DFT results

r2SCAN predicts that O<sub>S</sub> (site 2 of 2) in Hf<sub>4</sub>BaS<sub>8</sub> [R-3m, no. 166] (1 in every 16 substituted) (remark: doubtful) has an energy of substitution of -2.03 eV.
r²SCAN+SOC gives W<sub>Nb</sub> in Pd<sub>9</sub>Nb<sub>2</sub>Y [P4/mmm, no. 123] (1 in every 8 substituted) (remark: doubtful: it includes the strain energy of another functional's geometry) an energy of substitution of 2.11 eV.